Calculated properties

harmonic transition-state theory on rev-vdW-DF2 gives the reaction cyclo[C(CH2CH3)CH2CH2CHCH]* → EtCpH* + H* on Ni/Si-terminated NiSi(111) (EtCpH: 1-ethylcyclopentadiene) (remark: this method missed its lab check on barriers) a 200 °C forward rate constant, log10(k/s⁻¹) of 1.0, a 300 °C forward rate constant, log10(k/s⁻¹) of 3.1, a 400 °C forward rate constant, log10(k/s⁻¹) of 4.5 and a 300 °C reverse rate constant per site at unit coverages, log10(k/s⁻¹) of 4.0.

harmonic transition-state theory on optB88-vdW//rev-vdW-DF2 gives the reaction Ir(CH2CHCH2)3* + H* → Ir(CH2CHCH2)2* + CH3CHCH2* on the Ir(211) surface (remark: the same calculation in rev-vdW-DF2 missed its lab check on barriers; a much lower path may exist; only an estimate, as no saddle converged) a lg(k_f/s⁻¹) at 200 °C, site-normalised, unit coverages of -4.7, a lg(k_f/s⁻¹) at 300 °C, site-normalised, unit coverages of -1.4, a lg(k_f/s⁻¹) at 400 °C, site-normalised, unit coverages of 0.9 and a 300 °C reverse rate constant per site at unit coverages, log10(k/s⁻¹) of -8.7.

harmonic transition-state theory on rev-vdW-DF2 predicts that the reaction CH3CH* + O* → CH2CH* + OH* on the Mo(321) surface (remark: this method missed its lab check on barriers) has a lg(k_f/s⁻¹) at 200 °C, site-normalised, unit coverages of 2.8, a lg(k_f/s⁻¹) at 300 °C, site-normalised, unit coverages of 4.5, a lg(k_f/s⁻¹) at 400 °C, site-normalised, unit coverages of 5.7 and a 300 °C reverse rate constant per site at unit coverages, log10(k/s⁻¹) of 3.9.

harmonic transition-state theory on RPBE//rev-vdW-DF2 gives the reaction of adsorbed N(CH3)2 with adsorbed HCOOH to form adsorbed HN(CH3)2 and HCOO on W(110) a lg(k_f/s⁻¹) at 200 °C, site-normalised, unit coverages of 8.0, a lg(k_f/s⁻¹) at 300 °C, site-normalised, unit coverages of 8.9, a lg(k_f/s⁻¹) at 400 °C, site-normalised, unit coverages of 9.5 and a 300 °C reverse rate constant per site at unit coverages, log10(k/s⁻¹) of 4.7.